First-principles data

formula  theory  relative increase in electrical resistivity with temperature at room temperature [% per K]  electrical resistivity at 77 K [μΩ-cm]  lowest 8 nm nanowire resistivity among the three axes at room temperature [μΩ-cm]  current-weighted MFP at room temperature [nm]  Drude momentum relaxation time at room temperature [fs]  Wiedemann–Franz electronic thermal conductivity at room temperature [W/(m·K)]
Cu3Au-type Pt3Ti  r2SCAN meta-GGA  0.36  2.4  50  46  52  51